DFT results

When P substituting for Sc at the coincidence interface of Al3Sc(111) with two sheets of graphene (most stable site, one solute atom per 0.87 nm², matched at 3:16 surface cells, rotated by 30°, graphene strained by 1.8% and 1.8%) is calculated with r2SCAN+rVV10 (remark: an idealized interface, with no sites tried inside the graphene), the solute-to-nearest-Al distance for the P solute is 2.30 Å, the solute-to-nearest-Sc distance for the P solute is 2.98 Å, the solute-to-nearest-C distance for the P solute is 3.16 Å and the P solute Voronoi volume is 19.0 Å^3.
When P replacing Sc at the coincidence interface of Al<sub>3</sub>Sc(111) with O-terminated α-quartz SiO<sub>2</sub>(0001) (most stable site, one solute atom per 0.87 nm², matched at 3:4 surface cells, rotated by 30°, SiO2 strained by 1.7% and 1.7%) is calculated with r2SCAN (remark: an idealized interface, with no sites tried inside the SiO2; the partner has distorted; a lower structure may exist), the solute-to-nearest-Al distance for the P solute is 2.42 Å, the solute-to-nearest-Sc distance for the P solute is 2.52 Å, the solute-to-nearest-O distance for the P solute is 3.05 Å and the P solute Voronoi volume is 18.9 Å^3.